- Mg₄MnSe₂Te₃ (Imm2), lattice fixed to that of Cd₄MnSe₂Te₃: DFT (r2SCAN) lowest optical-branch frequency at the BZ center (negative for an imaginary mode) 41.76 cm^-1
- AgSSeY (Cmm2): BEEF-vdW lowest optical-branch frequency at the BZ center (negative for an imaginary mode) 32.78 cm^-1
- CMgSbSc₂ (P4/mmm): hybrid DFT (HSE06) lowest optical-branch frequency at the BZ center (negative for an imaginary mode) 132.1 cm^-1
- Ag₂LaLiP₂ (P-3m1): DFT (PBEsol) lowest optical-branch frequency at the BZ center (negative for an imaginary mode) 80.03 cm^-1